According to r²SCAN on HSE06 geometries, B on Mg's site next to B on Mg's site in MgO (Fm-3m) (charge -1, spin 1/2, about C2v symmetry, nucleus: Mg with 6 O at 2.03 to 2.18 Å, 2.67 Å from the atom with the most spin, mean of 4 alike) (remark: the isotropic part lacks core polarization) has an A_iso(²⁵Mg) of 1.01 MHz and a b(²⁵Mg) = (A∥ − a)/2 of 0.10 MHz. According to PBEsol on HSE06 geometries, a substitutional gallium impurity at the silicon site adjacent to a substitutional magnesium impurity at the silicon site in 4H-SiC (4H polytype, charge 0, spin 3/2, on the hexagonal site of Si and the quasi-cubic site of Si, about Cs symmetry, nucleus: Mg with 4 C at 2.08 to 2.17 Å, part of the defect, 2.08 Å from the atom with the most spin) (remark: the isotropic part lacks core polarization) has an A_iso(²⁵Mg) of 2.25 MHz and a b(²⁵Mg) = (A∥ − a)/2 of 0.40 MHz.